crystal & system & method & remark & result \\
\hline
SiMe3Cl adsorbed on bare zinc-blende ZnS(110) & coverage 0.82 per nm², intact & ωB97M-V//r2SCAN+rVV10 & the same calculation in r2SCAN+rVV10 missed its lab check & adsorption energy, defined as E(adsorbate/surface) − E(surface) − E(free adsorbate) -0.75 eV \\
SiMe3(NHSiMe3) adsorbed on chlorinated rutile TiO2(110), with 2.6 terminal Cl and 2.6 bridging Cl per nm² & coverage 0.87 per nm², intact & ωB97M-V//r2SCAN+rVV10 & not checked against measurements; depends on the slab's thickness & adsorption energy, defined as E(adsorbate/surface) − E(surface) − E(free adsorbate) -0.98 eV \\
Si(OEt)4 adsorbed on hydroxylated monoclinic HfO2(001), with 7.6 bridging OH per nm² & coverage 0.95 per nm², intact & r2SCAN+rVV10 & not checked against measurements & adsorption energy, defined as E(adsorbate/surface) − E(surface) − E(free adsorbate) -1.83 eV \\
Rh(CH2CHCH2)(CO)2 adsorbed on the Rh(111) surface precovered with 6.0 × 10^14 NH/cm² & 1.01 nm² cell & RPBE//rev-vdW-DF2 & the same calculation in rev-vdW-DF2 missed its lab check on clean surfaces; the layer rearranges into a higher form than its reference, and a lower one may exist & energy of adsorption (negative = exothermic) -0.45 eV; change in adsorption energy relative to the clean surface (positive = weaker binding) 1.17 eV \\
atomic iodine adsorbed on ruthenium (0001) with fluorine preadsorbed at 11.8 atoms/nm² & 1.02 nm² cell & r2SCAN+rVV10//rev-vdW-DF2 & the same calculation in rev-vdW-DF2 missed its lab check on clean surfaces & energy of adsorption (negative = exothermic) -2.50 eV; change in adsorption energy relative to the clean surface (positive = weaker binding) 1.40 eV \\
N2 adsorbate on Ir(111) predosed with 1.9 hfac per square nanometre & 1.61 nm² cell, hfac: hexafluoroacetylacetonate & r2SCAN+rVV10//rev-vdW-DF2 & the same calculation in rev-vdW-DF2 missed its lab check on clean surfaces & energy of adsorption (negative = exothermic) -0.62 eV \\
adsorbed (CH3)3CNH2 on Mo(110) with preadsorbed I at 5.3 atoms/nm² & 1.12 nm² cell & optB88-vdW//rev-vdW-DF2 & the same calculation in rev-vdW-DF2 missed its lab check on clean surfaces & energy of adsorption (negative = exothermic) -0.80 eV; change in adsorption energy relative to the clean surface (positive = weaker binding) 0.61 eV \\
EtOH adsorbed on α-cristobalite SiO2(101) with 4.9 Cl per nm² & coverage 0.61 per nm², intact & RPBE-D3//r2SCAN+rVV10 & not checked against measurements & adsorption energy, defined as E(adsorbate/surface) − E(surface) − E(free adsorbate) -0.33 eV \\
adsorbed CH4 on a bare monoclinic ZrO2 (001) surface & coverage 0.93 per nm², intact & RPBE-D3//r2SCAN+rVV10 & the surface is metastable, as it has a lower form & adsorption energy, defined as E(adsorbate/surface) − E(surface) − E(free adsorbate) -0.17 eV \\
AlEt3 adsorbed on bare GaN(10-10) & coverage 1.01 per nm², intact & RPBE-D3//r2SCAN+rVV10 & not checked against measurements; counts from the monomer, though the vapour can be largely dimers; at best metastable, as a reacted form is lower in r2SCAN+rVV10 & adsorption energy, defined as E(adsorbate/surface) − E(surface) − E(free adsorbate) -2.34 eV \\
atomic Br adsorbed on Si-terminated NbSi2(10-12) precovered with 15.6 Si per nm² & 1.53 nm² cell & r2SCAN+rVV10//rev-vdW-DF2 & the same calculation in rev-vdW-DF2 missed its lab check on clean surfaces; the surface itself rearranges; the layer rearranges into a lower form than its reference; an adsorbed state may be short-lived; the layer has a lower arrangement that the search missed; the layer is metastable & energy of adsorption (negative = exothermic) -3.41 eV; change in adsorption energy relative to the clean surface (positive = weaker binding) -0.04 eV \\
SiMe3(NMe2) adsorbed on bare amorphous Al2O3 & coverage 0.90 per nm², intact & HSE06-D3//r2SCAN+rVV10 & not checked against measurements; one small patch, and a learned potential made the glass; at best metastable, as a reacted form is lower in r2SCAN+rVV10 & adsorption energy, defined as E(adsorbate/surface) − E(surface) − E(free adsorbate) -1.98 eV \\
Al(iPr-amd)Cl2 adsorbed on Al/Cu-terminated θ-CuAl2(101) & iPr-amd: N,N'-diisopropylacetamidinate & RPBE//rev-vdW-DF2 & the same calculation in rev-vdW-DF2 missed its lab check & energy of adsorption (negative = exothermic) 0.77 eV; formation energy with Al(s), CH4(g), NH3(g), HCl(g) and H2(g) as reference species 5.72 eV \\
Mo(N(CH3)2)4 adsorbed on Si-terminated tetragonal MoSi2(112) & - & rev-vdW-DF2 & this method missed its lab check; some starts fell apart, so it may be short-lived & energy of adsorption (negative = exothermic) -3.15 eV; E_form using solid Mo and CH4, NH3 and H2 gases as references 6.05 eV \\
SiHCl3 adsorbed on Si-terminated CoSi2(111) precovered with 4.0 (Cp) per nm² & 1.49 nm² cell & r2SCAN+rVV10//rev-vdW-DF2 & the same calculation in rev-vdW-DF2 missed its lab check on clean surfaces; the layer has a lower arrangement that the search missed & energy of adsorption (negative = exothermic) -0.46 eV \\
SiHCl3 adsorbed on Ru/Si-terminated CsCl-type RuSi(110) precovered with 2.1 tmm per nm² & 0.97 nm² cell, tmm: trimethylenemethane & r2SCAN+rVV10//rev-vdW-DF2 & the same calculation in rev-vdW-DF2 missed its lab check on clean surfaces; it may split as it lands & energy of adsorption (negative = exothermic) -0.50 eV \\